Formula  System  Theory  Result
Ge(110), with one F on each top Ge atom  etch step (*Ge)(*GeF)2GeF + F(g) → (*Ge)(*GeF)GeF2 + *GeF• (F• breaking the Ge-Ge chain bond), 1.36 nm² cell  r²SCAN+rVV10  length of the new Ge-F bond in the product 1.82 Å
OH-terminated SiO2(101) (α-cristobalite, single silanols, 4.9 OH nm⁻²)  etch step (*O)2GeF2 + HF(g) + H2O(g) → (*O)GeF3 + *OH + H2O(g) (HF breaking the Ge-O back bond, with H2O as the proton's relay; once the site has reacted with 1 HF; Ge in place of the reacting Si atom), 1.63 nm² cell  r²SCAN+rVV10  length of the new Ge-F bond in the product 1.70 Å; length of the new O-H bond in the product 0.96 Å